DFT results

Task: estimate the r2SCAN result for the (110) surface of Hf-Pd-Ag-In compound HfPdAgIn in F4̄3m (7.0 Å film).
Answer: work function 4.36 eV

Task: estimate the vdW-DF2 result for a (110) thin film of Sr-Ni compound Sr₂Ni₃ (about 9 Å thick).
Answer: work function 3.25 eV

Task: estimate the PBEsol result for a (112̄0) thin film of rubidium chromium vanadium chloride RbCrVCl₆ (about 9 Å thick, with I for the outermost Cl).
Answer: work function 5.02 eV

Q: What does HISS give for the (100) surface of barium iridium rhodium phosphide BaIrRhP₂ in I4̄m2 (5.9 Å film) (remark: doubtful: the cells may differ in a second way, such as a distortion that only some of them made, so their differences needn't come from the stated change)?
A: The work function is 4.24 eV.

Q: What does r2SCAN give for the (100) surface of Sc-Au-Ag compound ScAuAg in P4/nmm (3.5 Å film)?
A: The work function is 4.03 eV.

Q: What does r2SCAN give for the (100) surface of Sr-Pd-Ga compound Sr₂Pd₂Ga in Immm (4.3 Å film)?
A: The work function is 2.49 eV.

Q: What does r2SCAN give for the (110) surface of Ti4AgZn in P4/mmm (6.2 Å film)?
A: The work function is 4.22 eV.

Task: estimate the EV93 result for the (100) surface of La-In-Sn compound La₃InSn₃ in C2/m (11.4 Å film).
Answer: work function 2.74 eV

Task: estimate the r2SCAN result for the (110) surface of K2NaZnF6 in Fm-3m (8.8 Å film).
Answer: work function 7.87 eV

Task: estimate the HSE06+D3(BJ) result for a 2D sheet of hafnium vanadium selenide HfVSe₄ in P2₁/m (1 layer) (remark: doubtful: the cells may be in different spin or electronic states, so their differences needn't come from the stated change).
Answer: work function 5.80 eV

Task: estimate the HSE06 result for the (110) surface of vanadium tungsten germanide VWGe₄ in P4/mmm (4.6 Å film).
Answer: work function 4.54 eV

Task: estimate the LDA result for the (001) surface of titanium zinc oxide Ti₂ZnO in Cmcm (10.3 Å film).
Answer: work function 3.92 eV

Task: estimate the r2SCAN result for the (100) surface of Pd-Au-Sn compound Pd₂Au₃Sn₂ in C2/m (13.8 Å film).
Answer: work function 4.52 eV

Q: What does r2SCAN give for the (100) surface of La-Co-Bi compound La₄CoBi₂ in I4/mmm (5.0 Å film)?
A: The work function is 2.82 eV.

Q: What does r2SCAN give for a 2D sheet of manganese tin selenide MnSnSe₄?
A: The work function is 5.89 eV.

Q: What does HSE06 give for the (100) surface of Fe-Pd-Ni compound Fe₄Pd₄Ni in I4/mmm (8.0 Å film)?
A: The work function is 4.02 eV.

Q: What does PBEsol give for the (110) surface of HfAuAg in P4/mmm (5.0 Å film)?
A: The work function is 4.50 eV.

Task: estimate the PBEsol result for the (100) surface of Y-Rh-Ni-Al compound Y₂RhNiAl in Imm2 (4.1 Å film).
Answer: work function 3.36 eV

Q: What does PBEsol give for the (010) surface of Au-Ag compound AuAg₃ in C2/m (8.6 Å film)?
A: The work function is 4.48 eV.

Task: estimate the r2SCAN result for the (100) surface of Pd-Ag-Sn compound Pd₄AgSn in C2/m (16.8 Å film).
Answer: work function 4.45 eV

Q: What does HSE06 give for a (10-11) film of Fe3AlGe (about 8 Å thick (on the ordered crystal's own axes)) (remark: doubtful)?
A: The work function is 4.33 eV.

Task: estimate the PBEsol result for the (112̄0) surface of Y-In-Sn compound YInSn in P3m1 (9.1 Å film).
Answer: work function 3.82 eV

Q: What does HSE06 give for the (101) surface of Pd-Cu compound Pd₂Cu in I4/mmm (13.2 Å film)?
A: The work function is 4.83 eV.

Task: estimate the TASK result for a (110) film of Ta4Rh (about 10 Å thick ({310} on the underlying cubic axes)).
Answer: work function 3.57 eV

Task: estimate the HSE06 result for the (010) surface of Hf3Rh2PdGaAl2 in Amm2 (12.4 Å film).
Answer: work function 4.19 eV

Q: What does OFR2 give for the (101) surface of Ti-Nb compound Ti₄Nb₃ in I4/mmm (9.7 Å film)?
A: The work function is 3.58 eV.

Task: estimate the PBEsol result for the (112̄0) surface of Ti-Ru-Zn compound Ti₃Ru₄Zn in R3̄m (10.7 Å film).
Answer: work function 4.63 eV

Q: What does GAM give for the (101) surface of Ni8Sb in I4/mmm (12.9 Å film) (remark: doubtful)?
A: The work function is 4.43 eV.

Task: estimate the HSE06 result for the (001) surface of Pt-Ag-Cu compound Pt₃AgCu₈ in C2/m (12.8 Å film) (remark: doubtful: the cells may differ in a second way, such as a distortion that only some of them made, so their differences needn't come from the stated change).
Answer: work function 4.67 eV

Task: estimate the r2SCAN+rVV10 result for the (110) surface of nickel arsenide Ni₅As in C2/m (12.2 Å film).
Answer: work function 5.03 eV

Q: What does LDA give for the (10-10) surface of YScSb2 in P-3m1 (14.5 Å film)?
A: The work function is 4.60 eV.

Task: estimate the HSE06 result for the (001) surface of PtCu2 in I41/amd (5.6 Å film).
Answer: work function 5.25 eV